DFT results

crystal; space group; case; functional; magnetic moment [μB/atom]
Fe; -; (111) thin film, ca. 7 Å thick; GGA-PBEsol; 2.33
MnZnCl4; C2/m, no. 12; 2D sheet, 1 monolayer; vdW-DF; 0.83
TiO; -; (10-11) thin film, thickness ≈ 7 Å, N substituted for the outermost O; DFT-LDA; 0.00
V2PAsS6; Cm, no. 8; 2D sheet, 1 monolayer; DFT-LDA; 0.40